* rutile tin(IV) oxide, aluminum on the tin site (Al_Sn), charge +1, spin 1, about C1 symmetry, nucleus: Sn with 6 O at 2.03 to 2.25 Å, 2.25 Å from the atom with the most spin, mean of 2 alike: DD-PBE0 on HSE06 geometries (remark: the isotropic part lacks core polarization) isotropic component of the tin-119 hyperfine tensor 52.0 MHz, A_dip(¹¹⁹Sn) (A∥ = A_iso + 2A_dip) 2.41 MHz